Within r²SCAN ΔSCF on r²SCAN+rVV10 geometries, a C atom (in C4H10Al; bonded to 3 H and C; one of 2 alike) of the adsorbed product of the step O-H* + AlEt3 → O-AlEt2* + C2H6 on La2O3(0001) (hexagonal, hydroxylated, 10.0 OH/nm²) (θ = 0.83 nm⁻²) (remark: its lab check passed, but had no case like this; one of several forms of this termination; the surface is metastable, as it has a lower form; the product may have lower forms; a little less sure, as it converged slowly) is found to have a core-level C 1s binding energy (from the vacuum level of the adsorbate-free surface, calibrated to one measured line) of 288.78 eV.
A C atom (bonded to 3 H and O; one of 4 alike) of intact adsorbed Hf(OMe)4 on NH-terminated TiN(111) (1 ML of NH on the sites of the next N layer) (θ = 1.08 nm⁻²) was studied in RPBE ΔSCF on r²SCAN+rVV10 geometries (remark: its lab check passed, but had no case like this; an idealized termination; the hole is probably overscreened in this small cell), where its core-level C 1s binding energy (from the Fermi level, calibrated to one measured line) equals 286.20 eV.
A C atom (in C6H14N; bonded to H, N and 2 C; one of 2 alike) of the adsorbed product of the step SiH3(NiPr2) → SiH3* + NiPr2* on pristine rutile TiO2(110) (θ = 0.87 nm⁻²) was studied in HSE06 ΔSCF on r²SCAN+rVV10 geometries (remark: its lab check passed, but had no case like this; the product may have lower forms), where its core-level C 1s binding energy (from the vacuum level of the adsorbate-free surface, calibrated to one measured line) equals 291.29 eV.
Within PBEsol ΔSCF on r²SCAN+rVV10 geometries, a C atom (bonded to H and 2 C, and to Ir of the surface; C-C 1.45 to 1.50 Å, C-surface Ir 2.18 Å) of intact adsorbed Ir(acac)3 on bare Ir(111) (coverage 0.63 per nm²) (remark: its lab check passed, but had no case like this) is found to have a core-level C 1s binding energy (from the Fermi level, calibrated to one measured line) of 283.92 eV.
Within r²SCAN ΔSCF on r²SCAN+rVV10 geometries, a C atom (bonded to H and 2 N; C-N 1.33 to 1.35 Å) of intact adsorbed 1,2,4-triazole on monoclinic ZrO2(-111) hydroxylated to 4.5 bridged OH groups/nm² (θ = 0.75 nm⁻²) (remark: its lab check passed, but had no case like this) is found to have a core-level C 1s binding energy (from the vacuum level of the adsorbate-free surface, calibrated to one measured line) of 291.32 eV.
A C atom (in C12H29N3Ta; bonded to 2 H, N and C; one of 4 alike) of the adsorbed product of the step O-H* + Ta(NtBu)(NEt2)3 → O-Ta(NtBu)(NEt2)2* + HNEt2 on amorphous Ta2O5 with 4.7 OH per nm² (coverage 0.79 per nm²) was studied in HSE06 ΔSCF on r²SCAN+rVV10 geometries (remark: its lab check passed, but had no case like this; one small patch, and a learned potential made the glass; the surface is metastable, as it has a lower form; the product may have lower forms), where its core-level C 1s binding energy (from the vacuum level of the adsorbate-free surface, calibrated to one measured line) equals 289.52 eV.
Within PBEsol ΔSCF on r²SCAN+rVV10 geometries, a C atom (in C2H5Zn; bonded to 2 H, C and Zn) of the adsorbed product of the step S-H* + ZnEt2 → S-ZnEt* + C2H6 on Ge(100)-(2×1), with one SH and one H on each dimer, and every SH on the same side of the row (coverage 0.78 per nm²) (remark: its lab check passed, but had no case like this; the product may have lower forms) is found to have a core-level C 1s binding energy (from the vacuum level of the adsorbate-free surface, calibrated to one measured line) of 288.54 eV.
Within r²SCAN ΔSCF on r²SCAN+rVV10 geometries, a C atom (bonded to 3 C) of intact adsorbed Pt(MeCp)Me3 on amorphous InGaZnO4 with 6.9 OH groups/nm² (θ = 0.86 nm⁻²) (remark: its lab check passed, but had no case like this; one small patch, and a learned potential made the glass; the surface is metastable, as it has a lower form; partly dissociated, with a bond stretched by over 18%; a bond of the surface opens) is found to have a core-level C 1s binding energy (from the vacuum level of the adsorbate-free surface, calibrated to one measured line) of 288.88 eV.
A C atom (in a molecule with no bond to the surface; bonded to O and 3 C) of intact adsorbed tBuOH on amorphous SiO2 with 4.1 OH per nm² (coverage 0.69 per nm²) was studied in r²SCAN ΔSCF on r²SCAN+rVV10 geometries (remark: its lab check passed, but had no case like this; one small patch, and a learned potential made the glass; the surface is metastable, as it has a lower form), where its core-level C 1s binding energy (from the vacuum level of the adsorbate-free surface, calibrated to one measured line) equals 292.33 eV.
Within PBEsol ΔSCF on r²SCAN+rVV10 geometries, a C atom (in C12H33HfN4; bonded to 3 H and N; C-N 1.47 Å) of reacted Hf(NEtMe)4 (turned into C12H33HfN4 (with H from the slab, on Hf and O)) on hydroxylated m-HfO2(-111) with 2.3 terminal OH, 2.3 bridging OH and 2.3 H2O per nm² (θ = 0.76 nm⁻²) (remark: its lab check passed, but had no case like this; other products may be lower) is found to have a core-level C 1s binding energy (from the vacuum level of the adsorbate-free surface, calibrated to one measured line) of 290.68 eV.
Within HSE06 ΔSCF on r²SCAN+rVV10 geometries, a C atom (bonded to 3 H and C; one of 2 alike) of intact adsorbed Hf(MeCp)2Me(OMe) on amorphous Al2O3 with 7.2 OH groups/nm² (θ = 0.45 nm⁻²) (remark: its lab check passed, but had no case like this; one small patch, and a learned potential made the glass; the surface is metastable, as it has a lower form; a bond of the surface opens) is found to have a core-level C 1s binding energy (from the vacuum level of the adsorbate-free surface, calibrated to one measured line) of 290.04 eV.
Within r²SCAN ΔSCF on r²SCAN+rVV10 geometries, a C atom (in C14H18Ru; bonded to 3 H and C; one of 2 alike) of reacted Ru(EtCp)2 (rearranged) on bare Ru(0001) surface (θ = 0.99 nm⁻²) (remark: its lab check passed, but had no case like this; other products may be lower; the hole is probably overscreened in this small cell; a charge-transfer final state, so the main line may lie higher) is found to have a core-level C 1s binding energy (from the Fermi level, calibrated to one measured line) of 285.40 eV.
A C atom (bonded to 2 C, and to Ru of the surface) of intact adsorbed dicobalt hexacarbonyl tert-butylacetylene on bare RuAl(110) surface (θ = 1.00 nm⁻²) was studied in RPBE ΔSCF on r²SCAN+rVV10 geometries (remark: its lab check passed, but had no case like this; partly dissociated, with a bond stretched by over 18%; at best metastable, as a reacted form is lower), where its core-level C 1s binding energy (from the Fermi level, calibrated to one measured line) equals 283.75 eV.
Within PBEsol ΔSCF on r²SCAN+rVV10 geometries, a C atom (in a molecule with no bond to the surface; bonded to 3 H and C; one of 2 alike) of intact adsorbed Ru(EtCp)2 on (0001) surface of β-Si3N4 with NH2 and NH coverages of 6.0 and 6.0 nm⁻² (θ = 0.67 nm⁻²) (remark: its lab check passed, but had no case like this) is found to have a core-level C 1s binding energy (from the vacuum level of the adsorbate-free surface, calibrated to one measured line) of 289.10 eV.
Within r²SCAN ΔSCF on r²SCAN+rVV10 geometries, a C atom (in C5HF6O2; bonded to H and 2 C) of reacted hexafluoroacetylacetone (enol) (split into C5HF6O2 (on Y) and H (on O)) on fluorinated bixbyite Y2O3(111) slab with 3.1 bridge-site F atoms per nm² of surface (θ = 0.52 nm⁻²) (remark: its lab check passed, but had no case like this; other products may be lower; less sure, as electrons probably drifted into a level that the hole pulls down) is found to have a core-level C 1s binding energy (from the vacuum level of the adsorbate-free surface, calibrated to one measured line) of 289.94 eV.
A C atom (in C3H9Si; bonded to 3 H and Si; one of 3 alike) of reacted SiMe3Cl (split into C3H9Si (on F) and Cl (on Zn)) on fluorinated wurtzite-phase ZnO(10-10) carrying 11.9 F/nm² (θ = 0.75 nm⁻²) was studied in r²SCAN ΔSCF on r²SCAN+rVV10 geometries (remark: its lab check passed, but had no case like this; the surface is metastable, as it has a lower form; other products may be lower), where its core-level C 1s binding energy (from the vacuum level of the adsorbate-free surface, calibrated to one measured line) equals 289.98 eV.